Relaxed structures from a DFT study of these cases:
- a Ga vacancy with added 3 H near the interface of Al2O3 on GaN(0001)
- a Ga vacancy near the interface of Al2O3 on GaN(0001)

They can include metastable forms and reference structures, such as a clean host or a free molecule. Learned potentials proposed many of the starting structures, and made any amorphous part.

A periodic cell (Al52Ga74H7N75O79, charge +4, net moment 2 μB), relaxed in r2SCAN:
287
Lattice="11.4785 0 0 -0.4415 11.47 0 -0.3313 -0.3754 23.6772" pbc="T T T"
N 7.895 5.488 0.048
N 0.833 10.068 0.045
N 8.773 2.454 0.117
N 2.554 4.009 0.083
N 0.369 1.689 0.189
N 10.985 4.784 0.159
N 4.779 6.264 0.173
N 7.012 8.545 0.176
N 3.971 9.374 0.247
N 6.578 0.178 0.256
N 1.721 7.064 0.268
N 10.078 7.834 0.308
N 9.19 10.888 0.266
Ga 5.2 1.489 0.695
Ga 2.187 2.199 0.711
Ga 7.385 3.735 0.691
Ga 10.506 3.005 0.79
Ga 4.339 4.473 0.76
Ga 1.259 5.25 0.826
Ga 9.603 6.003 0.833
Ga 6.586 6.747 0.791
Ga 3.518 7.576 0.84
Ga 2.6 10.637 0.777
Ga 10.996 11.344 0.787
Ga 8.337 0.736 0.868
Ga 0.375 8.343 0.86
Ga 8.724 9.089 0.907
Ga 5.734 9.835 0.873
N 5.205 1.466 2.673
N 2.131 2.225 2.675
N 10.521 2.993 2.732
N 7.412 3.748 2.679
N 4.325 4.51 2.714
N 6.549 6.805 2.745
N 2.559 10.647 2.724
N 10.976 11.394 2.733
N 8.314 0.712 2.788
N 1.248 5.29 2.761
N 9.63 6.041 2.774
N 3.455 7.584 2.773
N 0.374 8.352 2.788
N 8.75 9.112 2.827
N 5.678 9.877 2.796
Ga 3.449 0.965 3.349
Ga 5.655 3.241 3.338
Ga 6.53 0.214 3.373
Ga 0.373 1.72 3.357
Ga 8.745 2.509 3.372
Ga 2.567 3.999 3.362
Ga 10.961 4.772 3.392
Ga 7.857 5.518 3.367
Ga 4.779 6.292 3.361
Ga 1.693 7.069 3.411
Ga 10.081 7.827 3.411
Ga 6.981 8.586 3.418
Ga 3.889 9.38 3.376
Ga 0.813 10.138 3.408
Ga 9.204 10.908 3.402
N 6.522 0.225 5.322
N 3.424 0.978 5.311
N 0.352 1.738 5.321
N 8.744 2.511 5.329
N 5.643 3.267 5.297
N 2.543 4.026 5.321
N 10.946 4.792 5.348
N 7.857 5.553 5.321
N 4.761 6.326 5.315
N 3.863 9.4 5.329
N 1.667 7.09 5.367
N 10.075 7.851 5.377
N 6.973 8.623 5.365
N 0.789 10.15 5.362
N 9.193 10.921 5.356
Ga 8.291 0.726 5.941
Ga 5.187 1.491 5.934
Ga 7.404 3.774 5.938
Ga 4.313 4.54 5.923
Ga 6.529 6.824 5.935
Ga 3.444 7.61 5.945
Ga 5.63 9.913 5.936
Ga -0.082 -0.033 5.976
Ga 2.108 2.251 5.966
Ga 10.509 3.009 5.966
Ga 1.228 5.3 5.977
Ga 9.614 6.058 5.959
Ga 0.359 8.375 5.998
Ga 8.745 9.138 5.964
Ga 2.549 10.677 5.972
N -0.084 -0.016 7.949
N 8.284 0.726 7.904
N 5.162 1.502 7.886
N 2.087 2.274 7.939
N 10.5 3.026 7.94
N 7.395 3.789 7.894
N 4.294 4.565 7.876
N 9.598 6.084 7.938
N 6.527 6.851 7.885
N 3.43 7.635 7.902
N 5.603 9.936 7.89
N 2.518 10.696 7.948
N 1.201 5.327 7.953
N 0.352 8.404 8.016
N 8.745 9.155 7.953
Ga 6.499 0.252 8.505
Ga 8.718 2.513 8.506
Ga 5.613 3.284 8.477
Ga 2.549 4.057 8.543
Ga 7.821 5.57 8.529
Ga 4.757 6.346 8.478
Ga 1.692 7.104 8.546
Ga 10.059 7.856 8.496
Ga 6.927 8.655 8.45
Ga 3.844 9.422 8.526
Ga 9.191 10.963 8.53
Ga 3.412 1.011 8.564
Ga 0.338 1.759 8.593
Ga 10.908 4.814 8.571
Ga 0.776 10.201 8.601
N 5.588 3.293 10.414
N 4.768 6.367 10.414
N 6.885 8.704 10.391
N 6.477 0.289 10.457
N 3.382 1.043 10.538
N 8.702 2.512 10.457
N 2.555 4.086 10.52
N 7.762 5.559 10.5
N 1.788 7.047 10.516
N 3.79 9.462 10.501
N 9.231 10.969 10.515
N 0.315 1.778 10.597
N 10.862 4.831 10.571
N 9.921 7.802 10.611
O 0.805 10.436 10.587
H 1.086 7.724 10.841
Ga 8.597 9.248 10.937
Ga 7.331 3.749 11.026
Ga 4.35 4.604 11.042
Ga 5.584 9.991 11.028
Ga 8.238 0.749 11.118
Ga 5.153 1.558 11.117
Ga 10.422 3.015 11.1
Ga 1.196 5.317 11.103
Ga 6.485 6.904 11.053
Ga 3.517 7.655 11.097
Ga 2.092 2.333 11.168
Ga 2.56 10.76 11.196
Ga -0.137 0.049 11.317
Ga 9.449 5.932 11.286
N 10.914 8.122 11.387
H 8.314 0.551 12.652
O 7.255 3.339 12.842
O 6.573 7.399 12.825
O 8.781 9.149 12.83
O 4.761 4.683 12.912
O 0.967 5.198 12.931
O 3.936 7.557 12.887
O 5.426 10.066 12.879
O 4.923 1.7 12.957
O 1.768 2.624 13.004
O 10.292 2.983 13.043
H 0.004 7.916 13.027
O 8.995 6.186 13.095
O 2.562 10.946 13.145
H 8.45 9.974 13.208
O -0.003 0.113 13.465
Al 5.568 3.195 13.729
Al 0.336 3.696 13.737
Al 8.111 7.685 13.673
Al 4.162 6.077 13.844
Al 5.32 8.423 13.818
Al 8.63 2.846 13.856
Al 4.262 10.986 13.88
O 0.31 7.863 13.968
Al 1.628 -0.214 14.251
Al 0.918 6.225 14.415
Al 2.673 2.608 14.515
O 8.596 1.228 14.695
O 2.662 6.034 14.739
Al 10.205 0.411 14.844
O 10.97 5.109 14.808
Al 9.216 5.683 14.874
O 6.983 8.59 14.878
O 4.123 3.471 15.036
O 4.3 9.493 14.95
O 8.883 3.956 15.145
O 5.137 6.871 15.052
O 9.426 7.547 15.097
Al 10.733 8.863 15.135
O 5.231 0.581 15.185
O 6.631 2.872 15.196
O 9.446 10.176 15.244
O 1.232 3.345 15.33
O 2.227 1.068 15.353
O 0.765 10.008 15.419
Al 6.938 1.103 15.572
O 7.524 5.848 15.758
Al 7.949 9.571 16.005
O 10.839 1.332 16.235
Al 6.523 7.262 16.15
Al 7.448 4.083 16.306
O 0.895 6.259 16.399
O 7.023 10.958 16.408
Al 2.619 6.437 16.457
Al 1.022 1.975 16.62
Al -0.181 4.916 16.575
Al 4.144 9.161 16.64
Al 4.643 0.866 16.832
Al 4.375 3.888 16.763
O 2.641 8.191 16.776
O -0.484 8.526 16.903
Al 1.159 9.193 16.959
O 9.785 5.755 17.181
O 7.991 8.25 17.171
O 6.272 1.441 17.301
Al 9.589 7.52 17.338
O 5.357 8.028 17.344
O 3.793 2.324 17.397
O 5.963 4.396 17.401
O 3.294 5.16 17.441
O -0.005 3.423 17.5
O 3.974 10.715 17.519
Al 9.919 2.228 17.648
O 8.633 3.49 17.642
Al 7.291 0.258 18.009
O 8.869 0.891 18.231
O 1.513 1.319 18.209
O 1.576 9.79 18.56
Al 9.099 4.854 18.687
O 9.93 7.554 19.11
Al 5.128 7.656 19.072
Al 3.362 2.321 19.167
Al 5.921 4.611 19.238
O 5.963 10.823 19.232
Al 1.556 -0.082 19.297
O 2.135 3.67 19.342
O 10.585 2.115 19.378
Al 0.322 3.405 19.434
Al 2.955 5.303 19.376
O 4.685 5.993 19.408
O 1.67 6.641 19.363
O 3.809 8.794 19.419
O 8.642 10.135 19.429
Al 4.159 10.624 19.434
O -0.604 10.903 19.42
O 10.745 4.94 19.455
Al 9.89 0.455 19.628
O 3.465 0.561 19.628
O 7.618 5.068 19.645
O 4.844 3.263 19.713
Al 2.038 8.406 19.739
Al 10.184 9.259 19.75
Al -0.144 6.655 19.892
O 6.559 8.065 19.931
Al 7.081 9.684 19.924
O 0.273 8.515 20.352
O 1.691 -0.33 21.179
O 9.283 0.629 21.342
O 6.777 2.1 21.311
O 0.54 3.569 21.321
O 3.059 5.141 21.288
O 4.08 10.614 21.359
O 3.398 2.284 21.487
O 5.848 4.782 21.502
O 2.248 8.575 21.542
Al 5.293 2.944 21.594
O 9.01 3.835 21.578
O 10.798 6.275 21.584
O 9.839 9.195 21.609
Al 3.248 0.448 21.718
Al 7.642 5.092 21.696
O 8.039 6.868 21.71
O 7.144 9.773 21.682
O 4.908 7.619 21.755
Al 8.374 2.126 21.918
Al 2.246 3.646 21.889
Al 6.677 8.036 21.927
Al 0.744 9.541 21.862
Al 10.639 4.487 21.976
Al 4.505 5.89 21.995
Al 3.824 9.008 22.097
Al 8.687 10.493 22.137
Al 9.627 7.472 22.177
H 0.016 1.305 22.844
H 6.277 -0.242 22.913
H 1.394 6.713 22.926
N 5.286 2.867 23.633
N 3.136 0.518 23.661

A periodic cell (Al52Ga74H7N75O79, charge +2), relaxed in r2SCAN:
287
Lattice="11.4785 0 0 -0.4415 11.47 0 -0.3313 -0.3754 23.6772" pbc="T T T"
N 7.908 5.481 0.044
N 0.843 10.072 0.039
N 8.782 2.448 0.111
N 2.561 3.998 0.092
N 10.998 4.781 0.139
N 0.379 1.686 0.187
N 4.796 6.259 0.165
N 7.027 8.542 0.166
N 3.991 9.372 0.249
N 9.201 10.886 0.248
N 6.589 0.174 0.255
N 1.735 7.061 0.255
N 10.095 7.829 0.28
Ga 5.208 1.484 0.703
Ga 2.198 2.189 0.718
Ga 7.394 3.73 0.693
Ga 10.514 3.005 0.783
Ga 4.35 4.469 0.759
Ga 1.267 5.246 0.821
Ga 9.618 6.001 0.82
Ga 6.599 6.744 0.788
Ga 3.533 7.57 0.831
Ga 0.386 8.341 0.846
Ga 2.611 10.629 0.78
Ga 11.003 11.341 0.786
Ga 8.349 0.73 0.865
Ga 8.742 9.083 0.892
Ga 5.752 9.831 0.877
N 5.211 1.464 2.679
N 2.136 2.22 2.678
N 10.524 2.993 2.726
N 7.418 3.747 2.68
N 4.33 4.508 2.713
N 6.556 6.805 2.74
N 2.565 10.643 2.724
N 10.977 11.392 2.73
N 8.318 0.71 2.783
N 1.251 5.288 2.753
N 9.635 6.041 2.76
N 3.461 7.582 2.762
N 0.378 8.352 2.772
N 8.756 9.111 2.812
N 5.687 9.876 2.796
Ga 5.66 3.241 3.346
Ga 6.535 0.212 3.384
Ga 3.454 0.962 3.358
Ga 0.374 1.719 3.36
Ga 8.749 2.506 3.379
Ga 2.57 3.999 3.367
Ga 10.963 4.774 3.395
Ga 7.864 5.519 3.372
Ga 4.783 6.292 3.365
Ga 1.696 7.07 3.409
Ga 10.087 7.827 3.41
Ga 6.989 8.585 3.424
Ga 3.897 9.376 3.38
Ga 0.816 10.134 3.411
Ga 9.204 10.904 3.408
N 6.519 0.227 5.327
N 3.426 0.981 5.313
N 0.348 1.739 5.316
N 8.738 2.509 5.332
N 5.644 3.268 5.301
N 2.541 4.027 5.32
N 10.94 4.794 5.342
N 7.855 5.555 5.322
N 4.758 6.328 5.311
N 3.868 9.4 5.324
N 1.662 7.093 5.353
N 10.072 7.854 5.361
N 6.97 8.626 5.365
N 0.788 10.15 5.357
N 9.182 10.921 5.356
Ga 4.311 4.544 5.934
Ga 6.524 6.827 5.948
Ga 11.389 -0.034 5.979
Ga 8.283 0.726 5.967
Ga 5.187 1.496 5.954
Ga 2.103 2.251 5.976
Ga 10.505 3.012 5.975
Ga 7.404 3.778 5.957
Ga 1.223 5.308 5.987
Ga 9.614 6.07 5.978
Ga 3.434 7.611 5.955
Ga 0.351 8.371 6.019
Ga 8.746 9.132 5.986
Ga 5.629 9.916 5.957
Ga 2.552 10.675 5.975
N -0.104 -0.019 7.937
N 8.259 0.73 7.929
N 5.158 1.516 7.902
N 2.075 2.268 7.94
N 10.487 3.023 7.936
N 7.389 3.795 7.909
N 4.29 4.57 7.878
N 1.19 5.33 7.939
N 9.593 6.098 7.936
N 6.514 6.857 7.888
N 3.416 7.641 7.89
N 8.735 9.15 7.947
N 5.597 9.951 7.909
N 2.528 10.7 7.933
N 0.337 8.408 7.999
Ga 8.712 2.517 8.535
Ga 5.605 3.298 8.511
Ga 2.535 4.065 8.543
Ga 7.821 5.584 8.543
Ga 4.735 6.362 8.497
Ga 6.921 8.661 8.472
Ga 3.835 9.411 8.544
Ga 9.172 10.953 8.542
Ga 6.473 0.264 8.564
Ga 3.408 1.011 8.576
Ga 0.319 1.749 8.604
Ga 10.898 4.819 8.572
Ga 1.677 7.115 8.624
Ga 10.062 7.863 8.598
Ga 0.778 10.199 8.575
N 5.585 3.323 10.45
N 4.75 6.387 10.418
N 6.859 8.711 10.402
N 6.418 0.317 10.543
N 3.389 1.047 10.545
N 8.694 2.515 10.487
N 2.547 4.061 10.499
N 7.772 5.578 10.506
N 1.728 7.065 10.513
N 3.787 9.437 10.511
O 0.874 10.551 10.484
N 9.18 10.964 10.514
N 0.278 1.744 10.593
N 10.851 4.816 10.552
N 9.875 7.811 10.586
Ga 8.611 9.2 10.937
Ga 7.342 3.782 11.034
Ga 1.194 5.361 11.023
Ga 6.464 6.903 11.048
H 0.369 8.156 11.013
Ga 8.221 0.745 11.137
Ga 2.056 2.317 11.128
Ga 10.433 3.021 11.121
Ga 4.315 4.637 11.054
Ga 3.403 7.621 11.119
Ga 5.564 9.971 11.052
Ga 5.085 1.63 11.203
Ga 9.489 6.018 11.246
Ga 2.585 10.751 11.177
Ga -0.148 -0.044 11.288
N 10.937 8.504 11.364
H 10.903 8.167 12.326
H 8.283 0.548 12.675
O 6.558 7.324 12.836
O 8.675 9.139 12.843
O 7.266 3.373 12.863
O 4.721 4.797 12.912
O 0.996 5.152 12.868
O 3.845 7.504 12.935
O 5.401 9.958 12.911
O 4.597 2.065 13.022
O 1.781 2.575 12.955
O 10.351 3.026 13.072
O 9.054 6.189 13.11
O 2.592 10.882 13.137
H 8.293 9.954 13.189
O 0.04 0.105 13.467
Al 0.469 3.659 13.748
Al 8.094 7.642 13.678
Al 5.587 3.38 13.754
Al 5.299 8.285 13.822
Al 8.685 2.881 13.859
Al 3.984 6.043 13.95
O 0.298 7.959 14.013
Al 4.218 10.753 13.952
Al 0.854 6.367 14.126
Al 2.934 2.52 14.308
Al 1.224 11.241 14.253
O 8.651 1.254 14.692
Al 10.25 0.382 14.824
O -0.369 5.254 14.923
Al 9.283 5.711 14.893
O 2.45 6.083 14.872
O 6.945 8.521 14.893
O 5.275 0.527 15.049
O 4.167 3.647 15.043
O 4.277 9.352 15.01
O 5.087 6.79 15.073
O 9.391 7.558 15.146
Al 10.765 8.854 15.107
O 6.666 2.883 15.185
O 8.974 3.977 15.159
O 9.452 10.16 15.22
O 2.437 1.033 15.296
O 1.388 3.265 15.262
Al 6.966 1.086 15.5
O 0.781 10.091 15.496
O 7.51 5.819 15.709
Al 7.965 9.514 15.969
Al 6.489 7.205 16.148
O 10.928 1.291 16.204
Al 7.497 4.078 16.301
O 7.049 10.929 16.337
Al 1.123 1.987 16.536
Al 2.434 6.388 16.61
Al 4.622 0.836 16.702
Al -0.207 4.96 16.683
Al 4.103 9.08 16.703
Al 4.411 3.936 16.77
O 2.587 8.156 16.845
O -0.509 8.557 16.911
Al 1.134 9.204 16.983
O 6.263 1.388 17.211
O 9.683 5.74 17.192
O 0.844 6.173 17.167
O 7.972 8.25 17.202
O 3.846 2.328 17.322
Al 9.58 7.521 17.328
O 6.013 4.395 17.423
O 5.346 7.967 17.367
O 0.004 3.38 17.45
O 3.36 5.181 17.498
O 3.982 10.706 17.477
Al 9.975 2.192 17.594
O 8.654 3.441 17.641
Al 7.306 0.231 17.929
O 8.891 0.86 18.182
O 1.604 1.335 18.172
O 1.607 9.801 18.579
Al 9.091 4.815 18.689
Al 3.345 2.294 19.053
O 9.962 7.544 19.105
Al 5.145 7.633 19.096
O 5.993 10.814 19.186
Al 1.582 -0.07 19.283
O 10.62 2.08 19.344
O 2.148 3.649 19.334
Al 5.931 4.581 19.252
Al 0.34 3.385 19.395
O 10.747 4.901 19.44
Al 2.99 5.276 19.409
O 3.843 8.805 19.415
O 8.674 10.127 19.438
Al 4.184 10.638 19.403
O -0.579 10.905 19.392
O 4.723 5.978 19.481
O 1.768 6.637 19.549
Al 9.899 0.439 19.597
O 3.491 0.568 19.626
O 4.823 3.243 19.694
O 7.629 5.033 19.668
Al 10.223 9.249 19.725
Al -0.088 6.626 19.831
Al 2.071 8.413 19.761
O 6.582 8.059 19.937
Al 7.103 9.679 19.9
O 0.302 8.524 20.345
O 1.698 -0.301 21.175
O 9.294 0.628 21.321
O 6.777 2.088 21.312
O 0.559 3.543 21.308
O 3.1 5.081 21.315
O 4.115 10.627 21.351
O 3.435 2.267 21.545
O 5.867 4.749 21.511
O 10.823 6.26 21.544
Al 5.282 2.923 21.59
O 9.027 3.816 21.576
O 2.27 8.631 21.556
O 9.867 9.194 21.599
Al 3.271 0.447 21.715
Al 7.658 5.076 21.692
O 8.057 6.857 21.705
O 7.16 9.774 21.665
O 4.922 7.619 21.756
Al 8.379 2.115 21.91
Al 2.262 3.611 21.896
Al 10.661 4.477 21.948
Al 6.698 8.034 21.915
Al 0.751 9.561 21.85
Al 4.53 5.876 21.981
Al 9.658 7.459 22.142
Al 3.854 9.024 22.099
Al 8.707 10.489 22.116
H 0.031 1.303 22.843
H 6.284 -0.243 22.912
H 1.406 6.704 22.913
N 5.3 2.86 23.645
N 3.148 0.505 23.668

A periodic cell (Al52Ga74H7N75O79, charge +4), relaxed in r2SCAN:
287
Lattice="11.4785 0 0 -0.4415 11.47 0 -0.3313 -0.3754 23.6772" pbc="T T T"
N 7.897 5.486 0.045
N 0.835 10.066 0.043
N 8.775 2.454 0.111
N 2.556 4.008 0.079
N 6.579 0.178 0.248
N 0.371 1.69 0.18
N 10.986 4.784 0.154
N 4.781 6.261 0.167
N 7.014 8.543 0.174
N 3.973 9.373 0.241
N 1.723 7.064 0.266
N 10.08 7.833 0.307
N 9.191 10.887 0.261
Ga 5.201 1.489 0.689
Ga 2.189 2.198 0.704
Ga 7.386 3.733 0.683
Ga 10.507 3.004 0.781
Ga 4.34 4.472 0.755
Ga 1.261 5.248 0.818
Ga 9.605 6.002 0.828
Ga 6.586 6.744 0.782
Ga 3.521 7.574 0.831
Ga 2.604 10.636 0.769
Ga 10.998 11.345 0.775
Ga 8.337 0.737 0.857
Ga 0.377 8.342 0.856
Ga 8.726 9.088 0.901
Ga 5.735 9.836 0.862
N 5.208 1.47 2.668
N 2.134 2.227 2.669
N 10.524 2.995 2.725
N 7.414 3.75 2.673
N 4.327 4.511 2.711
N 6.549 6.804 2.738
N 2.564 10.65 2.716
N 10.979 11.399 2.722
N 8.314 0.717 2.778
N 1.251 5.289 2.755
N 9.634 6.042 2.775
N 3.46 7.584 2.765
N 0.376 8.353 2.789
N 8.751 9.114 2.826
N 5.678 9.881 2.786
Ga 3.453 0.969 3.342
Ga 0.377 1.724 3.348
Ga 5.658 3.244 3.333
Ga 6.531 0.217 3.365
Ga 8.748 2.513 3.365
Ga 2.571 3.999 3.359
Ga 10.967 4.77 3.383
Ga 7.856 5.519 3.356
Ga 4.78 6.292 3.358
Ga 1.701 7.067 3.398
Ga 10.083 7.829 3.403
Ga 6.975 8.586 3.401
Ga 3.891 9.381 3.368
Ga 0.818 10.146 3.392
Ga 9.206 10.918 3.382
N 6.524 0.23 5.313
N 3.429 0.987 5.303
N 0.357 1.743 5.311
N 8.749 2.522 5.323
N 5.649 3.273 5.294
N 2.546 4.029 5.32
N 10.955 4.791 5.343
N 7.857 5.557 5.313
N 4.763 6.329 5.313
N 6.962 8.625 5.349
N 3.864 9.4 5.321
N 0.797 10.164 5.346
N 9.194 10.938 5.336
N 1.677 7.088 5.356
N 10.076 7.858 5.394
Ga 8.29 0.739 5.934
Ga 5.191 1.499 5.931
Ga 7.407 3.78 5.94
Ga 4.316 4.542 5.924
Ga 9.614 6.04 5.93
Ga 6.53 6.826 5.933
Ga 3.45 7.612 5.947
Ga 8.721 9.167 5.912
Ga 5.626 9.921 5.929
Ga -0.079 -0.024 5.965
Ga 2.11 2.254 5.967
Ga 10.516 3.007 5.968
Ga 1.234 5.302 5.98
Ga 0.389 8.388 5.953
Ga 2.56 10.687 5.962
N -0.084 -0.014 7.93
N 8.283 0.74 7.892
N 5.171 1.514 7.882
N 2.087 2.275 7.939
N 10.51 3.028 7.94
N 7.407 3.809 7.894
N 4.298 4.568 7.875
N 9.609 6.088 7.94
N 6.53 6.853 7.881
N 3.424 7.637 7.906
N 8.72 9.185 7.918
N 5.602 9.942 7.88
N 2.531 10.705 7.93
N 1.207 5.334 7.955
N 0.363 8.418 7.994
Ga 10.05 7.893 8.211
Ga 6.502 0.258 8.502
Ga 8.723 2.525 8.508
Ga 5.627 3.295 8.481
Ga 2.554 4.056 8.547
Ga 4.756 6.348 8.482
Ga 6.911 8.656 8.451
Ga 3.846 9.427 8.526
Ga 9.191 10.986 8.526
Ga 3.421 1.02 8.563
Ga 0.341 1.75 8.612
Ga 10.923 4.809 8.587
Ga 7.828 5.585 8.55
Ga 1.685 7.109 8.562
Ga 0.79 10.222 8.583
N 6.48 0.288 10.45
N 5.618 3.312 10.415
N 4.767 6.368 10.416
N 6.877 8.7 10.379
N 3.403 1.054 10.534
N 8.709 2.523 10.452
N 2.562 4.079 10.521
N 7.823 5.603 10.515
N 1.753 7.062 10.537
N 3.798 9.457 10.5
O 0.859 10.432 10.524
N 9.215 10.979 10.489
N 0.318 1.715 10.614
N 10.885 4.798 10.571
H 1.077 7.737 10.902
Ga 8.596 9.258 10.925
Ga 7.364 3.783 11.037
Ga 4.357 4.599 11.046
Ga 5.589 9.99 11.026
Ga 8.241 0.76 11.109
Ga 5.173 1.572 11.114
Ga 10.44 2.976 11.109
Ga 1.206 5.304 11.112
Ga 6.492 6.905 11.059
Ga 3.51 7.653 11.104
N 10.025 7.903 11.094
Ga 2.084 2.317 11.172
Ga 2.582 10.77 11.187
Ga -0.135 -0.07 11.341
Ga 9.532 5.953 11.339
N 10.883 8.527 11.74
H 8.291 0.592 12.642
O 7.265 3.352 12.846
O 6.537 7.37 12.838
O 8.545 9.248 12.848
O 4.757 4.676 12.913
O 0.954 5.2 12.933
O 3.911 7.546 12.897
O 5.44 10.054 12.883
O 4.941 1.7 12.95
O 1.772 2.633 13.004
O 10.293 2.982 13.047
H 0.09 7.987 12.966
O 8.949 6.159 13.128
H 7.929 9.94 13.13
O 2.567 10.944 13.137
O 0.009 0.105 13.476
Al 5.577 3.193 13.729
Al 0.333 3.697 13.743
Al 8.083 7.684 13.676
Al 5.301 8.403 13.828
Al 8.634 2.842 13.863
Al 4.15 6.061 13.85
Al 4.264 10.975 13.878
O 0.321 7.855 13.994
Al 1.634 -0.224 14.257
Al 0.908 6.233 14.42
Al 2.672 2.609 14.518
O 8.599 1.215 14.689
O 2.651 6.006 14.744
Al 10.206 0.383 14.84
O 10.965 5.11 14.814
Al 9.205 5.682 14.891
O 6.956 8.57 14.898
O 4.287 9.484 14.948
O 4.128 3.466 15.035
O 5.115 6.855 15.07
O 9.409 7.558 15.088
Al 10.748 8.849 15.135
O 5.236 0.57 15.177
O 6.636 2.861 15.195
O 8.888 3.947 15.16
O 1.227 3.338 15.334
O 9.467 10.161 15.276
O 2.236 1.066 15.351
O 0.779 10.01 15.436
Al 6.945 1.089 15.565
O 7.515 5.835 15.777
Al 7.962 9.549 16.001
O 10.837 1.322 16.231
Al 6.512 7.248 16.162
Al 7.449 4.069 16.313
O 0.899 6.24 16.424
O 7.028 10.94 16.398
Al 2.62 6.421 16.459
Al 1.018 1.963 16.615
Al -0.182 4.905 16.576
Al 4.142 9.15 16.64
Al 4.647 0.856 16.823
Al 4.378 3.879 16.762
O 2.646 8.175 16.785
O -0.476 8.508 16.909
Al 1.164 9.178 16.962
O 9.782 5.749 17.182
O 7.991 8.24 17.183
O 6.277 1.426 17.293
Al 9.59 7.515 17.346
O 3.799 2.313 17.392
O 5.963 4.38 17.407
O 3.301 5.149 17.447
O 5.354 8.023 17.352
O -0.009 3.412 17.503
O 3.976 10.707 17.517
Al 9.918 2.217 17.643
O 8.631 3.479 17.652
Al 7.295 0.239 17.997
O 8.87 0.878 18.228
O 1.521 1.318 18.21
O 1.582 9.782 18.562
Al 9.098 4.848 18.687
O 9.929 7.544 19.117
Al 5.127 7.649 19.077
Al 3.355 2.311 19.153
Al 5.919 4.601 19.238
O 5.967 10.812 19.227
Al 1.559 -0.09 19.294
O 2.133 3.662 19.346
O 10.585 2.104 19.378
Al 0.319 3.395 19.43
Al 2.956 5.293 19.374
O 4.686 5.987 19.416
O 1.673 6.633 19.369
O 3.812 8.788 19.428
O 8.646 10.127 19.436
Al 4.162 10.618 19.43
O -0.601 10.896 19.417
O 10.743 4.932 19.46
Al 9.891 0.447 19.625
O 3.467 0.555 19.63
O 7.617 5.062 19.648
O 4.837 3.256 19.712
Al 2.04 8.399 19.739
Al 10.189 9.252 19.746
Al -0.14 6.647 19.89
O 6.561 8.056 19.934
Al 7.083 9.675 19.92
O 0.276 8.509 20.349
O 1.691 -0.334 21.178
O 9.284 0.625 21.34
O 6.775 2.095 21.311
O 0.539 3.559 21.322
O 3.058 5.135 21.287
O 4.084 10.612 21.358
O 3.401 2.278 21.494
O 5.849 4.774 21.501
O 2.247 8.57 21.543
Al 5.289 2.937 21.588
O 9.011 3.83 21.576
O 10.804 6.272 21.585
O 9.848 9.192 21.611
Al 3.25 0.444 21.711
Al 7.643 5.088 21.686
O 8.043 6.864 21.711
O 7.147 9.767 21.679
O 4.91 7.615 21.756
Al 8.375 2.122 21.91
Al 2.246 3.64 21.882
Al 6.68 8.031 21.922
Al 0.743 9.537 21.857
Al 10.64 4.483 21.968
Al 4.506 5.884 21.987
Al 3.825 9.004 22.088
Al 8.689 10.489 22.13
Al 9.631 7.469 22.174
H 0.02 1.309 22.836
H 6.276 -0.24 22.904
H 1.394 6.714 22.924
N 5.287 2.866 23.632
N 3.138 0.516 23.658
